compound; space group; system; theory; remark; result; lab value
CaO2; No. 15; -; HSE; -; calculated least direct gap 5.32 eV; -
MnCoMgF6; No. 102; -; r²SCAN+U; -; bulk modulus 105 GPa; -
RuNdO3; No. 62; double counting: following, bands: r2scan, kelvin: 600; r²SCAN+DMFT at 600 K, paramagnetic, with an assumed rate for phonons; -; resistivity at 600 K by DMFT 695 μΩ cm; -
Ni4La7SrSe8S8; No. 8; gap: HSE06, wavelength: 248, period: 100, width: 30, height: 150; Meep, on PBEsol; -; "wire-grid extinction ratio at 248 nm 38.4 dB; wire-grid transmittance at 248 nm 43 %"; -
VNiBe2; Fm-3m; -; GGA-PBEsol; -; "largest atomic moment 0.89 μB; magnetisation 0.39 T; size of the spin polarisation at Fermi level 78 %; lead of parallel spins over the best other order 52 meV per magnetic atom"; -
tetragonal WSi2; No. 139; -; r²SCAN; -; bulk modulus 235 GPa; bulk modulus 222 GPa
TaK2SbO6; No. 123; -; HSE; -; formation energy -2.13 eV/atom; -
Ga2MgGeN4; No. 36; -; r²SCAN+rVV10; -; volume 11.5 Å³/atom; -
CuSiF6; No. 2; -; r²SCAN+U; -; calculated least direct gap 3.00 eV; -
Na2AuP; Cmcm; temperature: 600, bands: hse06, carriers: electrons, doping: 19; AMSET without the carriers' screening of phonons (r²SCAN's bands fitted to HSE06's, with spin-orbit coupling); -; "mobility of electrons at 600 K by AMSET 83 cm²/(V s); mobility of electrons at 600 K by AMSET along the second-best axis 28 cm²/(V s); share of polar phonons in the pure crystal's scattering of electrons at 600 K 97 %; rate at which polar phonons scatter electrons in the pure crystal at 600 K 101.6 per ps; mobility with 10¹⁹ electrons per cm³ at 600 K by AMSET 74 cm²/(V s); conductivity with 10¹⁹ electrons per cm³ at 600 K by AMSET 118 S/cm"; -
Al2Li3Na3H12; No. 230; temperature: 300; Boltzmann equation in PET-MAD, on a structure that the potential relaxed and DFT didn't; -; "share of the lattice thermal conductivity that is tunnelling between modes at 300 K by the Boltzmann equation in a learned potential 20.23 %; share of the heat-carrying phonons' scattering that is by four-phonon collisions at 300 K by the Boltzmann equation in a learned potential 5.6 %; free path beyond which half of the heat is carried at 300 K by the Boltzmann equation in a learned potential 33.8 nm; lattice thermal conductivity along a at 300 K by the Boltzmann equation in a learned potential 3.17 W/(m K); lattice thermal conductivity along b at 300 K by the Boltzmann equation in a learned potential 3.17 W/(m K); lattice thermal conductivity along c at 300 K by the Boltzmann equation in a learned potential 3.17 W/(m K)"; -
AgC4N3; No. 46; (031) surface; r²SCAN+rVV10; perhaps lowered by a distortion; surface energy 0.38 J/m2; -
Ge2ON2; No. 38; -; r²SCAN; -; magnetic moment 0.00 μB/atom; -
BaZnC2O6; No. 167; -; HSE; -; "scattering efficiency of the strongest Raman line above 50 cm⁻¹ in HSE06 42.8 10⁻⁹ per cm and steradian; scattering efficiency of all the Raman lines above 50 cm⁻¹, longitudinal ones aside, in HSE06 157.7 10⁻⁹ per cm and steradian; share of the strongest Raman line in the spectrum's area, in HSE06 27 %; highest vibration at Γ, without the longitudinal shift, in HSE06 1471 cm⁻¹"; -
CuAu-I ordered In0.5Ga0.5As; -; temperature: 300; r²SCAN+rVV10; -; lattice thermal conductivity along c at 300 K by the Boltzmann equation in r2SCAN 18.69 W/(m K); In0.5Ga0.5As (alloy, F-43m): thermal conductivity 0.05 W/(cm K) (polycrystal, lattice part, minimum of the alloy series)
Re2WTe4; No. 2; -; r²SCAN+rVV10; -; formation energy -0.15 eV/atom; -
Cu2O3; No. 43; (111) surface; r²SCAN+U; -; surface energy 0.91 J/m2; -
Cr4InCuS8; No. 216; -; r²SCAN; -; magnetic moment 0.00 μB/atom; -
Ga3Li; No. 136; -; r²SCAN; -; volume 17.4 Å³/atom; -
CrTl2LiF6; No. 166; (11-23) surface; r²SCAN; -; surface energy 0.37 J/m2; -
Zn3Li2Ge3P4S4; No. 81; -; HSE; -; "calculated least direct gap 2.47 eV; density 3.52 g/cm³; energy above competing phases 21 meV/atom"; -
Y4As3Se; No. 221; -; r²SCAN+rVV10; -; "density 5.65 g/cm³; energy above competing phases 7 meV/atom; cohesive energy 5.60 eV/atom; states at Fermi level 0.20 per eV per atom"; -
ZnAg2GeTe4; No. 7; -; r²SCAN+rVV10; -; volume 30.0 Å³/atom; -
ordered Ge0.5Si0.5As; No. 8; -; r²SCAN+rVV10; -; bulk modulus 33 GPa; -